When an isolated slab with 8 metal-atom layers built from bulk P21/c HfO2 in the (-101) orientation (oxygen replaced with nitrogen on both faces, 1 × (3 out, 2 in) per face per 35 Å² cell) is calculated with r2SCAN+rVV10 (remark: not checked against measurements), the abs. IP polar displacement, cations vs. anions, film center is 0.056 Å and the magnitude of the out-of-plane cation off-centering relative to the anions at the slab center is 0.000 Å. We ran r2SCAN+rVV10 on an unsupported (110) nanosheet comprising 6 cationic layers of t-ZrO2 (P42/nmc) (planes indexed using lattice constants 3.6, 3.6, 5.2 Å, surface oxygen replaced by NH, 2 on each face of the 26 Å² cell) (remark: not checked against measurements; it may have no barrier to the lower form; only metastable) and found that its abs. IP polar displacement, cations vs. anions, film center is 0.063 Å and its magnitude of the out-of-plane cation off-centering relative to the anions at the slab center is 0.000 Å. When a free-standing (110) film of 2 cation layers cut from tetragonal (P42/nmc) Hf0.5Zr0.5O2 (indexed on a 3.6 × 3.6 × 5.2 Å cell, Hf and Zr in alternate planes, with 2 H2O taken up on each face per 26 Å² cell) is calculated with r2SCAN+rVV10 (remark: not checked against measurements), the abs. IP polar displacement, cations vs. anions, film center is 0.044 Å and the magnitude of the out-of-plane cation off-centering relative to the anions at the slab center is 0.002 Å.